We ran r2SCAN ΔSCF on r2SCAN+rVV10 geometries on a surface Y atom (bonded to 3 O and 3 F; 1.3 Å below the surface's top heavy atom) of fluorinated (111) face of bixbyite-structured Y₂O₃ carrying 3.1 bridging fluorine atoms per square nanometer (remark: its lab check passed, but had no case like this; less sure for a transition metal in a compound) and found that its Y 3d5/2 relative binding energy (substrate line set to zero) is 1.10 eV, its initial-state contribution to the Y 3d5/2 core-level shift relative to the substrate peak is 0.90 eV and its Y 3d5/2 XPS shift due to final-state effects, measured from the substrate's own peak is 0.20 eV.
We ran r2SCAN+rVV10//rev-vdW-DF2 on CH₃CHI(a) → CH₃CH(a) + I(a) on the Cu(111) facet (remark: not checked against measurements) and found that its reaction energy with each species adsorbed separately is -0.92 eV.